Simulation summary

| formula | space group | case | theory | remark | result |
|---|---|---|---|---|---|
| Ca₂Ni₃As | R3̄m | sheared by +1.2% between the [0001] and [112̄0] axes | r2SCAN | - | mean distance to the nearest neighbour 2.672 Å; shortest distance from As to its first shell of neighbours 2.519 Å; longest distance from As to its first shell of neighbours 2.544 Å |
| Al₂InGa₅As₇Sb | Pm | uniaxial ε_[001] = +1%, ε_⊥ = 0 | r2SCAN | - | mean distance to the nearest neighbour 2.489 Å; shortest distance from Ga to its first shell of neighbours 2.450 Å; longest distance from Ga to its first shell of neighbours 2.525 Å |
| Ni₃CuIn₂ | P3m1 | lattice fixed to that of Au₃CuIn₂ | PBEsol | - | mean distance to the nearest neighbour 2.507 Å |
| CaGa2Sb | P4/mmm | - | r2SCAN | doubtful: the k-mesh, or the interpolation on it, may be too coarse | mean distance to the nearest neighbour 3.175 Å; lattice constant a 4.491 Å; lattice constant c 4.553 Å |